## WPt2 (P63/mmc)
r2SCAN results
E_f: -0.15 eV per atom

## Mg9S8Cl14 (P-1)
r2SCAN results
E_f: -1.61 eV per atom